Task: estimate the r2SCAN+rVV10 result for the reaction B-O + HCl → B-Cl + H-O of one molecule with one B-O bond in BPSG with an atomic ratio B:P:Si = 3:2:14 (modeled as Si28B6P4O75) (lowest identified by screening such bonds) (remark: barely checked against measurements; the glass is a bond-switching model; probably about 0.2 eV too low, to judge by coupled cluster on molecules; the attacked bond doesn't fully break).
Answer: saddle-point energy (isolated molecule + pristine glass taken as zero) 0.70 eV